DFT results

wurtzite AlN with In on 16.7% of the cation sites and La on 16.7% of the cation sites (stress-free, one quasi-random Al32In8La8N48 cell) was studied in HSE06 on r²SCAN+rVV10 geometries (remark: this method missed its lab check), where its computed E$_{g}$ (counting any defect levels) equals 2.8 eV.